Calculated properties

r2SCAN gives 1T-TaS2 (P-3m1) (remark: doubtful: it includes the strain energy of another functional's geometry) an energy relative to the trigonal prismatic (2H) structure of 18.06 meV/atom. r2SCAN predicts that ReTe2 (P-3m1, no. 164) (remark: doubtful: it includes the strain energy of another functional's geometry) has an energy relative to the trigonal prismatic (2H) structure of 79.44 meV/atom. rVV10 gives WTe2 (Pnma, no. 62) an energy relative to the trigonal prismatic (2H) structure of -33.37 meV/atom. LDA predicts that WS2 (Pa-3, no. 205) (remark: doubtful: it includes the strain energy of another functional's geometry) has an energy relative to the trigonal prismatic (2H) structure of 642.4 meV/atom.